Crystal  Symmetry  System  Functional  Result
Ca<sub>2</sub>Co<sub>2</sub>CuO<sub>5</sub>  Amm2  +2% (001) biaxial strain, out-of-plane dimension fixed  r2SCAN  mean nearest-neighbour distance 2.037 Å; smallest first-neighbour distance of copper 1.944 Å; distance from Cu to its farthest first-shell neighbor 1.963 Å
Si6C5Sn  P3m1  -  rev-vdW-DF2  formation energy per atom 0.45 eV atom⁻¹
Fe<sub>14</sub>AlSn  Cmmm  +2% (010) biaxial strain, out-of-plane dimension fixed  r2SCAN  electronic density of states near the Fermi level (within about 0.4 eV) 0.666 states/eV per atom; spin polarization P close to the Fermi level -53.07 %; largest local magnetic moment (spin contribution) 2.950 μB; strain energy 11.09 meV/atom; mean in-plane stress σ<sub>∥</sub> (positive = tensile) 6.780 GPa
CaSn<sub>2</sub>ZnO<sub>4</sub>  Imm2  -  HSE06+D3  cell volume per atom 16.9 Å^3/atom